DFT results

ScZrRuIr (F-43m), (110) surface, 11.4 Å film; GGA-PBEsol; calculated band gap 0.00 eV
LaCu<sub>2</sub>O<sub>4</sub> (I4<sub>1</sub>/a, No. 88), Cu-site Ag, 1 out of 8; HSE; total spin magnetic moment of the cell 4 μB
LaPdCd (P-62m, No. 189), (10-10)-oriented surface, 13.2 Å thick film; vdW-DF-cx (remark: doubtful: it includes the strain energy of another functional's geometry); E<sub>surf</sub> 1.45 J/m²
YRe4Si2 (P42/mnm), (001) surface, 4.1 Å film; HSE12s; density of states N(E) averaged over approximately E<sub>F</sub> ± 0.2 eV 0.601 states/eV per atom
BaZn2AlGe (I4mm), (100) surface, 13.3 Å film; LDA (remark: doubtful: it includes the strain energy of another functional's geometry); E<sub>surf</sub> 1.11 J/m²
Mg4ZrAg5 (P4/mmm), (110) surface, 9.0 Å film; HSE (remark: doubtful); density of states N(E) averaged over approximately E<sub>F</sub> ± 0.2 eV 0.497 states/eV per atom
Rb2KAs (P63/mmc), neutral As vacancy, 32-atom cell, from the pure elements; HSE (remark: doubtful: it includes the strain energy of another functional's geometry); formation enthalpy 2.60 eV
AgCu2AlS4 (I-42m), Cd substituting for Al, 1 in 4; LDA; density of states N(E) averaged over approximately E<sub>F</sub> ± 0.4 eV 0.638 states/eV per atom